| formula | symmetry | system | functional | remark | result |
|---|---|---|---|---|---|
| rhombohedral LaAlO3 | R-3c | Cu on Al's site, charge +2, atom: Al with 6 O at 1.86 to 1.99 Å, 3.9 Å from the defect | r2SCAN ΔSCF | such values missed their lab check, which had only other elements; the ground state's spin is unsure; less sure, as charge may have moved towards the hole | Al 2p binding energy shift with respect to the pristine bulk 0.21 eV; screening contribution to the Al 2p binding-energy shift with respect to the pristine crystal -0.11 eV |
| alpha-Al2O3 | R-3c | Cl on O's site next to Ge on Al's site, charge -2, atom: Al with 4 O at 1.84 to 2.37 Å, 2.5 Å from the defect | PBEsol ΔSCF on r2SCAN geometries | such values missed their lab check, which had only other elements; less sure, as charge may have moved towards the hole | Al 2p binding energy shift with respect to the pristine bulk -1.58 eV |
| Ti<sub>3</sub>AlC(001)/m-HfO<sub>2</sub>(001)/Ti<sub>3</sub>AlC(001) MIM structure | - | Al atom (bonded to 1 O at 1.90 Å and 5 Ti at 2.76 to 3.14 Å; 2.7 Å from the defect's centre; in the electrode's outer plane) at a Ti vacancy (in the electrode's outer plane) in a stack | PBEsol ΔSCF on r2SCAN geometries | atoms' shifts narrowly missed their lab check; one small model of the interface; atoms move off their sites; the stack's own moments are left out; the frozen core made Al's shifts 12% off in test molecules | shift in the aluminum 2p binding energy from its average in the interior of the electrode in the structure without the defect 0.85 eV; initial-state Al 2p CLS vs. the mean electrode-interior line without the defect 0.90 eV; Al 2p final-state shift vs. the mean peak position in the electrode interior in the absence of the defect -0.05 eV |
| ZrO<sub>2</sub> on Al<sub>2</sub>O<sub>3</sub> (both amorphous) | - | Al atom (bonded to 3 O at 1.86 to 1.89 Å and 1 Zr at 3.15 Å; 1.7 Å from the defect's centre; 1.6 Å into the amorphous Al2O3 from the interface) at an O vacancy (charge 0; 0.1 Å into the amorphous Al2O3 from the interface) in a stack | PBEsol ΔSCF on HSE06 geometries | atoms' shifts narrowly missed their lab check; one small model of the interface; the frozen core made Al's shifts 12% off in test molecules | Al 2p binding energy shift with respect to the same atom without the defect -1.12 eV; initial-state part of the defect-induced Al 2p BE shift (same atom, with vs. without the defect) -0.32 eV; final-state component of the Al 2p CLS vs. the same atom in the defect-free cell -0.80 eV |
| Al<sub>2</sub>O<sub>3</sub> on (0001)-oriented Al<sub>0.25</sub>Ga<sub>0.75</sub>N | - | Al atom (bonded to 3 O at 1.79 to 2.00 Å and 1 N at 1.89 Å; 2.2 Å from the defect's centre; 1.1 Å into the amorphous Al2O3 from the interface at the N face (000-1) of Al0.25Ga0.75N) at an O vacancy (charge +2; 1.7 Å into the amorphous Al2O3 from the interface at the N face (000-1) of Al0.25Ga0.75N) in a stack | PBEsol ΔSCF on HSE06 geometries | atoms' shifts narrowly missed their lab check; one small model of the interface; the glass has partly ordered; includes a wider rearrangement of the stack; the frozen core made Al's shifts 12% off in test molecules | Al 2p binding energy shift with respect to the same atom without the defect 1.48 eV; initial-state part of the defect-induced Al 2p BE shift (same atom, with vs. without the defect) 1.60 eV; final-state component of the Al 2p CLS vs. the same atom in the defect-free cell -0.12 eV |
| Si<sub>3</sub>N<sub>4</sub> on the polar planes of Al<sub>0.25</sub>Ga<sub>0.75</sub>N | - | Al atom (bonded to 3 N at 1.76 to 1.89 Å; 2.2 Å from the defect's centre; 1.0 Å into the Al0.25Ga0.75N from the interface at the N face (000-1) of Al0.25Ga0.75N) at an N vacancy (charge +3; 3.3 Å into the Al0.25Ga0.75N from the interface at the N face (000-1) of Al0.25Ga0.75N) in a stack | r2SCAN ΔSCF on HSE06 geometries | atoms' shifts narrowly missed their lab check; one small model of the interface; the frozen core made Al's shifts 12% off in test molecules; not converged with the cell's size | Al 2p CLS vs. the mean BE in the defect-free Al<sub>0.25</sub>Ga<sub>0.75</sub>N interior 1.07 eV |
| pseudomorphic Al<sub>0.25</sub>Ga<sub>0.75</sub>N layer on a GaN(0001) substrate | - | Al atom (bonded to 3 N at 1.81 Å; 2.4 Å from the defect's centre; 6.0 Å into the Al0.25Ga0.75N from the interface at the N face (000-1) of GaN) at an N vacancy (charge +3; 6.1 Å into the Al0.25Ga0.75N from the interface at the Ga face (0001) of GaN) in a stack | HSE06 ΔSCF | atoms' shifts narrowly missed their lab check; one small model of the interface; the alloy is an ordered stand-in; the frozen core made Al's shifts 12% off in test molecules | Al 2p CLS vs. the mean BE in the defect-free Al<sub>0.25</sub>Ga<sub>0.75</sub>N interior 1.82 eV |
| wurtzite AlN | P63mc | Sc on Al's site next to interstitial H, charge -1, atom: Al with 1 H at 1.78 Å and 4 N at 1.88 to 1.96 Å, 1.8 Å from the defect | r2SCAN ΔSCF | such values missed their lab check, which had only other elements | Al 2p binding energy shift with respect to the pristine bulk -0.75 eV; Al 2p initial-state CLS vs. defect-free bulk -0.65 eV; screening contribution to the Al 2p binding-energy shift with respect to the pristine crystal -0.10 eV |
| amorphous Al2O3 on amorphous InGaZn4O7 | - | Al atom (bonded to 4 O at 1.79 to 1.96 Å and 1 S at 2.29 Å; bonded to the added S; 2.2 Å into the amorphous Al2O3 from the interface) at an O vacancy with added S (charge 0; 0.1 Å into the amorphous Al2O3 from the interface) in a stack | HSE06 ΔSCF | atoms' shifts narrowly missed their lab check; one small model of the interface; includes a wider rearrangement of the stack; the frozen core made Al's shifts 12% off in test molecules | Al 2p binding energy shift with respect to the same atom without the defect -0.35 eV |